Calculated properties

compound, space group, case, functional, remark, only thermodynamically stable charge state [e]
ordered ZnSe₀.₂₅S₀.₇₅, P4̄3m, "Be incorporated on the Zn sublattice (Be_Zn), an ordered alloy", r2SCAN with HSE06 band edges, -, 0.00
galena (lead monosulfide), Fm3̄m, Ca incorporated on the Pb sublattice (Ca_Pb), HSE06, this method missed its lab check, 0.00